formula  symmetry  case  theory  frequency below which phonons contribute 50% of κL [cm-1]  frequency below which phonons contribute 90% of κL [cm-1]
Gd₃NCl₆  P1̄, No. 2  at T = 300 K  r2SCAN  26  214
ZnLi₂GeS₄  Pc, No. 7  at T = 300 K  r2SCAN  46  81
chromium niobium sulfide (CrNbS₅)  P2₁/m, No. 11  at T = 300 K  r2SCAN+rVV10  68  147
strontium manganese titanium oxide (Sr₃MnTi₂O₉)  P3̄m1, No. 164  at T = 600 K  r2SCAN+U  159  391